MnCoAl intermetallic [I4mm] by r2SCAN meta-GGA -> strain at the best match to Si(001) that keeps its symmetry 9.2 %, smallest cell that fits Si(001) within 2% 74 Å², strain at the best simple match to Si(001) that keeps its symmetry 9.2 %, strain at the best simple match to Si(001) 9.2 %
AgGaTe2 (silver gallium telluride) [I-42d] by r2SCAN meta-GGA -> strain at the best match to Si(001) that keeps its symmetry 14.5 %, smallest cell that fits Si(001) within 2% 207 Å², strain at the best simple match to Si(001) that keeps its symmetry 14.47 %, strain at the best simple match to Si(001) 14.5 %
pyrochlore Sc2Si2O7 [Fd-3m] by r2SCAN meta-GGA -> strain at the best match to Si(001) that keeps its symmetry 17.1 %, strain at the best simple match to Si(001) that keeps its symmetry 17.1 %, strain at the best simple match to Si(001) 17.1 %
TcCoIn [I4mm] by r2SCAN meta-GGA -> strain at the best match to Si(001) that keeps its symmetry 4.9 %, smallest cell that fits Si(001) within 2% 74 Å², strain at the best simple match to Si(001) that keeps its symmetry 4.9 %, strain at the best simple match to Si(001) 4.9 %
BaCu2S2 (barium copper sulfide) [I41/amd] by r2SCAN meta-GGA -> strain at the best match to Si(001) that keeps its symmetry 14.9 %, smallest cell that fits Si(001) within 2% 207 Å², strain at the best simple match to Si(001) that keeps its symmetry 14.9 %, strain at the best simple match to Si(001) 14.9 %